{"formula": "W₄O₁₀(PO₄)", "sg": "P2₁2₁2₁, no. 19", "xc": "r2SCAN+U", "states at the Fermi level [per eV per atom]": 0.064}
{"formula": "Sr₈Cu₃In₄N₅", "sg": "Immm, no. 71", "xc": "r2SCAN", "states at the Fermi level [per eV per atom]": 0.15}